Simulation summary

| Compound | Space group | Case | Method | Result |
|---|---|---|---|---|
| Mn3Co2RuAs3 | Amm2 | 99Ru Mössbauer spectrum | DFT (r2SCAN) | isomer shift against Ru metal (Ru) -0.54 mm/s; quadrupole coupling (Ru) 0.09 mm/s; field gradient Vzz (Ru) 1.17 ×10²¹ V/m²; field gradient's asymmetry (Ru) 0.31 |
| Ru2TaZn | Fm-3m | Ru-99 Moessbauer spectrometry | DFT (r2SCAN) | isomer shift against Ru metal (Ru) -0.28 mm/s; quadrupole coupling (Ru) 0.00 mm/s |